DFT results

Crystal, System, Theory, Closest bonding distance of adsorbate Sb to surface Cu [Å]
SbEt3 adsorbed on bare Cu(111), associative (non-dissociative) adsorption at 0.67 nm⁻², rev-vdW-DF2, 2.79